Relaxed structures from a DFT study of iPrOH adsorbed on α-cristobalite SiO2(101) with 4.9 F per nm²

They can include metastable forms and reference structures, such as a clean host or a free molecule. Learned potentials proposed many of the starting structures, and made any amorphous part.

A slab (C3F8H16O57Si32), relaxed in r2SCAN+rVV10 with the first 40 atoms held:
116
Lattice="12.8567 0 0 -2.0524 12.6918 0 0 0 29" pbc="T T F"
H 7.08 2.814 5
H 3.353 5.987 5
H -0.375 9.16 5
H 8.755 12.333 5
H 1.73 0.184 5.474
H 10.859 3.357 5.474
H 7.132 6.53 5.474
H 3.405 9.703 5.474
O 5.86 1.102 6.332
O 2.133 4.275 6.332
O 11.262 7.448 6.332
O 7.535 10.621 6.332
Si 6.589 2.542 6.355
Si 2.862 5.715 6.355
Si -0.866 8.888 6.355
Si 8.264 12.061 6.355
Si 2.254 0.294 6.843
O 9.267 0.518 6.773
Si 11.383 3.467 6.843
O 5.539 3.691 6.773
Si 7.656 6.64 6.843
O 1.812 6.864 6.773
Si 3.929 9.813 6.843
O 10.941 10.037 6.773
O 0 2.816 6.898
O 9.129 5.989 6.898
O 5.402 9.162 6.898
O 1.675 12.335 6.898
Si 5.232 0.017 7.345
O 2.383 1.84 7.29
Si 1.505 3.19 7.345
O 11.512 5.013 7.29
Si 10.634 6.363 7.345
O 7.785 8.186 7.29
Si 6.907 9.536 7.345
O 4.058 11.358 7.29
O 7.806 2.577 7.414
O 4.078 5.75 7.414
O 0.351 8.923 7.414
O 9.48 12.096 7.414
Si 9.103 1.718 7.845
Si 5.376 4.891 7.846
Si 1.649 8.065 7.845
Si 10.779 11.239 7.844
O 10.408 2.672 7.867
O 6.68 5.846 7.866
O 2.953 9.02 7.866
O -0.773 12.191 7.865
O 5.275 0.651 8.832
O 1.539 3.811 8.836
O 10.649 6.997 8.834
O 6.941 10.168 8.83
O 8.892 1.126 9.332
O 5.178 4.292 9.331
O 1.455 7.465 9.329
O 10.577 10.647 9.327
Si 4.776 0.344 10.334
O 0.35 2.018 10.319
Si 1.024 3.483 10.331
O 9.43 5.217 10.294
Si 10.129 6.676 10.331
O 5.71 8.409 10.317
Si 6.437 9.851 10.327
O 2.044 11.573 10.337
O 11.039 0.621 10.79
Si 9.561 1.25 10.799
O 3.705 1.46 10.787
O 7.287 3.763 10.847
Si 5.814 4.42 10.813
O -0.05 4.601 10.778
O 3.568 6.936 10.846
Si 2.087 7.58 10.813
O 9.05 7.77 10.816
O -0.124 10.135 10.781
Si -1.62 10.741 10.801
O 5.373 10.98 10.778
Si 12.529 0.934 11.309
O 9.671 2.788 11.271
Si 8.79 4.131 11.292
O 5.955 5.965 11.257
Si 5.069 7.304 11.297
O 2.229 9.122 11.273
O 7.679 9.906 11.35
Si 1.36 10.473 11.291
O -1.513 12.275 11.292
O 6.021 0.413 11.362
O 2.258 3.556 11.37
O 11.373 6.706 11.358
O 8.632 0.42 11.831
Si 3.544 2.697 11.811
O 4.858 3.623 11.834
Si -0.196 5.847 11.796
O 1.124 6.767 11.814
Si 8.956 9.042 11.821
O 10.346 9.838 11.779
Si 5.238 12.22 11.796
F 12.538 1.571 12.747
F 8.799 4.721 12.75
F 5.073 7.881 12.76
F 1.326 11.041 12.758
F 3.321 2.148 13.262
F -0.415 5.309 13.252
F 8.721 8.526 13.283
F 5.029 11.685 13.257
H 7.972 12.021 13.295
O 8.883 11.716 13.372
H 10.972 10.492 14.341
H -1.61 12.244 14.425
C 9.208 11.652 14.776
C 10.698 11.408 14.866
H 11.357 1.094 15.056
H 8.675 10.796 15.212
H 9.754 0.396 15.366
C 10.83 0.235 15.476
H 11.002 11.309 15.908
H 11.049 0.18 16.543

A slab (C3F8H16O57Si32), relaxed in r2SCAN+rVV10 with the first 40 atoms held:
116
Lattice="12.8567 0 0 -2.0524 12.6918 0 0 0 29" pbc="T T F"
H 7.08 2.814 5
H 3.353 5.987 5
H -0.375 9.16 5
H 8.755 12.333 5
H 1.73 0.184 5.474
H 10.859 3.357 5.474
H 7.132 6.53 5.474
H 3.405 9.703 5.474
O 5.86 1.102 6.332
O 2.133 4.275 6.332
O 11.262 7.448 6.332
O 7.535 10.621 6.332
Si 6.589 2.542 6.355
Si 2.862 5.715 6.355
Si -0.866 8.888 6.355
Si 8.264 12.061 6.355
Si 2.254 0.294 6.843
O 9.267 0.518 6.773
Si 11.383 3.467 6.843
O 5.539 3.691 6.773
Si 7.656 6.64 6.843
O 1.812 6.864 6.773
Si 3.929 9.813 6.843
O 10.941 10.037 6.773
O 0 2.816 6.898
O 9.129 5.989 6.898
O 5.402 9.162 6.898
O 1.675 12.335 6.898
Si 5.232 0.017 7.345
O 2.383 1.84 7.29
Si 1.505 3.19 7.345
O 11.512 5.013 7.29
Si 10.634 6.363 7.345
O 7.785 8.186 7.29
Si 6.907 9.536 7.345
O 4.058 11.358 7.29
O 7.806 2.577 7.414
O 4.078 5.75 7.414
O 0.351 8.923 7.414
O 9.48 12.096 7.414
Si 9.103 1.718 7.844
Si 5.376 4.891 7.846
Si 1.649 8.065 7.845
Si 10.778 11.238 7.845
O 10.408 2.671 7.867
O 6.68 5.846 7.866
O 2.953 9.02 7.866
O -0.773 12.191 7.865
O 5.275 0.651 8.832
O 1.538 3.81 8.837
O 10.654 6.998 8.833
O 6.943 10.167 8.831
O 8.887 1.127 9.331
O 5.178 4.293 9.332
O 1.456 7.466 9.33
O 10.577 10.646 9.327
Si 4.779 0.347 10.335
O 0.355 2.02 10.33
Si 1.027 3.486 10.334
O 9.434 5.218 10.291
Si 10.133 6.677 10.328
O 5.714 8.412 10.323
Si 6.442 9.854 10.33
O 2.047 11.576 10.34
O 11.041 0.627 10.773
Si 9.563 1.253 10.793
O 3.709 1.462 10.789
O 7.29 3.766 10.844
Si 5.816 4.421 10.813
O -0.046 4.605 10.78
O 3.57 6.939 10.846
Si 2.089 7.582 10.813
O 9.053 7.772 10.806
O -0.123 10.136 10.78
Si -1.62 10.741 10.802
O 5.379 10.983 10.781
Si 12.526 0.932 11.312
O 9.674 2.79 11.268
Si 8.793 4.133 11.289
O 5.957 5.967 11.256
Si 5.07 7.306 11.299
O 2.23 9.124 11.273
Si 1.361 10.475 11.292
O -1.512 12.276 11.289
O 6.028 0.417 11.36
O 2.265 3.562 11.368
O 11.374 6.709 11.359
O 7.685 9.909 11.353
O 8.639 0.424 11.833
Si 3.548 2.701 11.812
O 4.863 3.624 11.836
Si -0.194 5.85 11.797
O 1.125 6.771 11.815
Si 8.96 9.039 11.817
O 10.347 9.84 11.782
Si 5.244 12.224 11.798
F 8.802 4.724 12.747
F 12.526 1.563 12.754
F 5.073 7.879 12.764
F 1.325 11.043 12.759
F 3.322 2.152 13.263
F -0.414 5.314 13.253
F 8.725 8.511 13.275
F 5.03 11.694 13.259
O 8.929 11.802 13.343
H 8.027 12.132 13.265
H -1.45 11.845 14.152
H 10.692 10.281 14.592
C 9.329 11.939 14.723
C 10.716 11.346 14.833
H 11.427 0.317 14.963
H 8.276 10.187 15.398
H 7.326 11.68 15.504
C 8.325 11.253 15.629
H -1.761 11.462 15.848
H 8.608 11.371 16.677

A slab (C3F8H16O57Si32), relaxed in r2SCAN+rVV10 with the first 40 atoms held:
116
Lattice="12.8567 0 0 -2.0524 12.6918 0 0 0 29" pbc="T T F"
H 7.08 2.814 5
H 3.353 5.987 5
H -0.375 9.16 5
H 8.755 12.333 5
H 1.73 0.184 5.474
H 10.859 3.357 5.474
H 7.132 6.53 5.474
H 3.405 9.703 5.474
O 5.86 1.102 6.332
O 2.133 4.275 6.332
O 11.262 7.448 6.332
O 7.535 10.621 6.332
Si 6.589 2.542 6.355
Si 2.862 5.715 6.355
Si -0.866 8.888 6.355
Si 8.264 12.061 6.355
Si 2.254 0.294 6.843
O 9.267 0.518 6.773
Si 11.383 3.467 6.843
O 5.539 3.691 6.773
Si 7.656 6.64 6.843
O 1.812 6.864 6.773
Si 3.929 9.813 6.843
O 10.941 10.037 6.773
O 0 2.816 6.898
O 9.129 5.989 6.898
O 5.402 9.162 6.898
O 1.675 12.335 6.898
Si 5.232 0.017 7.345
O 2.383 1.84 7.29
Si 1.505 3.19 7.345
O 11.512 5.013 7.29
Si 10.634 6.363 7.345
O 7.785 8.186 7.29
Si 6.907 9.536 7.345
O 4.058 11.358 7.29
O 7.806 2.577 7.414
O 4.078 5.75 7.414
O 0.351 8.923 7.414
O 9.48 12.096 7.414
Si 9.104 1.718 7.845
Si 5.376 4.892 7.846
Si 1.648 8.064 7.844
Si 10.778 11.237 7.845
O 10.407 2.674 7.866
O 6.682 5.846 7.865
O 2.953 9.018 7.867
O -0.775 12.192 7.866
O 5.255 0.651 8.833
O 1.536 3.825 8.828
O 10.676 6.997 8.832
O 6.941 10.159 8.836
O 8.909 1.119 9.329
O 5.175 4.305 9.332
O 1.437 7.472 9.331
O 10.58 10.639 9.331
Si 4.725 0.341 10.327
O 0.283 2.079 10.312
Si 1.023 3.516 10.324
O 9.48 5.24 10.336
Si 10.17 6.698 10.333
O 5.732 8.379 10.315
Si 6.418 9.84 10.329
O 1.961 11.581 10.294
Si 9.535 1.242 10.815
O 3.655 1.45 10.793
O 7.318 3.795 10.803
Si 5.824 4.409 10.811
O -0.031 4.655 10.771
O 3.572 6.968 10.808
Si 2.098 7.606 10.8
O 9.104 7.822 10.778
Si -1.646 10.775 10.814
O 5.349 10.965 10.77
O 11.013 0.593 10.858
O -0.174 10.117 10.857
O -1.503 12.324 11.247
Si 12.515 0.969 11.296
O 9.679 2.786 11.265
O 2.259 3.558 11.35
Si 8.808 4.136 11.295
O 5.938 5.947 11.291
Si 5.066 7.294 11.311
O 2.217 9.148 11.257
Si 1.331 10.488 11.292
O 5.96 0.367 11.365
O 11.41 6.765 11.367
O 7.647 9.906 11.373
O 8.567 0.437 11.818
Si 3.544 2.707 11.814
O 4.921 3.527 11.799
Si -0.17 5.887 11.799
O 1.161 6.795 11.839
Si 8.94 9.053 11.809
O 10.248 9.987 11.835
Si 5.2 12.202 11.796
F 5.071 7.932 12.748
F 12.532 1.542 12.761
F 8.791 4.702 12.763
F 1.349 11.072 12.752
F 4.984 11.655 13.249
F 3.311 2.16 13.266
F -0.383 5.344 13.256
F 8.722 8.497 13.258
O 3.429 5.356 13.417
H 2.617 5.874 13.383
H 4.428 4.245 14.762
C 3.697 5.058 14.803
H 2.009 3.717 14.955
H 5.217 6.581 14.986
C 2.433 4.57 15.485
H 1.685 5.37 15.512
C 4.311 6.258 15.498
H 3.608 7.095 15.506
H 2.637 4.272 16.514
H 4.561 6.016 16.533
